TASK predicts that interstitial H near the interface of SiO2 on relaxed Si0.25Ge0.75(001) (on the a-SiO2 side, 1.2 Å from interface 2, bonds: 1 Ge at charge +1, 1 Si at charge -1) (remark: one site in one model; its rebonding leaves an atom further out short of a bond; its depth differs with its charge; the same calculation in HSE06 missed its lab check) has a transition level above valence band of Si0.25Ge0.75 (+1/-1) of 0.00 eV.